Calculated properties

Crystal; Space group; Case; Functional; Remark; Result
paraelectric strontium bismuth tantalum oxide; No. 139; -; AM05; -; orientationally averaged effective hole mass (harmonic average) 1.553 m0
Al2O3; R3m; -; PW91; -; orientationally averaged effective hole mass (harmonic average) 0.774 m0
BaSrHfZrO6; No. 216; -; GGA-PBE; doubtful; orientationally averaged effective hole mass (harmonic average) 1.189 m0
beta-trisilicon tetranitride; -; +1% (0001) biaxial strain; GFN1-xTB (tight binding); -; "orientationally averaged effective hole mass (harmonic average) 1.756 m0; energy difference ΔE with respect to the unstrained lattice 2.897 meV per atom; avg. in-plane stress (+ = tension) 4.040 GPa"
AlNbO4; P-4m2; on the lattice of ScNbO4; vdW-DF2; -; orientationally averaged effective hole mass (harmonic average) 1.096 m0
Pb3HgS3Se; No. 6; -; GGA-PBEsol; doubtful: the gap is so narrow that the bands may be inverted; orientationally averaged effective hole mass (harmonic average) 0.297 m0
GeC7; No. 215; -1% (001) biaxial strain; r²SCAN; -; "orientationally averaged effective hole mass (harmonic average) 0.326 m0; energy difference ΔE with respect to the unstrained lattice 3.662 meV per atom; avg. in-plane stress (+ = tension) -8.353 GPa"
Al5BN6; R3; -; GGA-PBEsol; -; orientationally averaged effective hole mass (harmonic average) 0.679 m0
MgGeO3; C2/m; -; GLLB-SC; doubtful; orientationally averaged effective hole mass (harmonic average) 1.741 m0
CdZn4O5; I-4m2; -; GGA-PBEsol; doubtful: the gap is so narrow that the bands may be inverted; orientationally averaged effective hole mass (harmonic average) 0.180 m0
Ca2Mg4AsBi3; Cm; -1.2% uniaxial strain along [001]; SCAN; -; orientationally averaged effective hole mass (harmonic average) 0.152 m0
Sc2InGaS6; Cm; -2% biaxial strain in the (001) plane; LDA; -; orientationally averaged effective hole mass (harmonic average) 0.578 m0